First-principles data

compound & symmetry & case & theory & remark & isotropic hyperfine parameter a for ¹⁷O [MHz] & ¹⁷O anisotropic hfi parameter (A∥ − a)/2 [MHz] & ¹⁷O quadrupole coupling constant [MHz] & ∫(ρ↑ − ρ↓) dV over the atom's Voronoi cell [electrons] \\
\hline
polar orthorhombic HfO2 & Pca21 & complex of N replacing O and Sc replacing Hf, charge +3, spin 1/2, on the O site with 3 Hf at a mean 2.10 Å, about C1 symmetry, nucleus: O with 1 N at 1.35 Å, 1 Sc at 2.27 Å and 2 Hf at 2.30 to 2.43 Å, 1.35 Å from the atom with the most spin & PBEsol on HSE06 geometries & the electron may be partly the host's own & -10.4 & -25.8 & -11.6 & 0.150 \\